First-principles data

Within HSE06, boron-site carbon neighboring a boron monovacancy in h-BN (space group P6₃/mmc) (at the measured lattice, charge -1, spin 1/2, about Cs symmetry, nucleus: B with 3 N at 1.40 to 1.49 Å, 3.75 Å from the atom with the most spin) is found to have a ¹¹B quadrupolar coupling constant CQ of 3.43 MHz, an asymmetry parameter of the electric-field-gradient (EFG) tensor of 0.43, a net unpaired spin inside the atomic Voronoi polyhedron of 0.012 electrons, a site-projected net spin of s character (PAW sphere) of 0.002 electrons and a local p-channel spin population (PAW-sphere projection) of 0.003 electrons.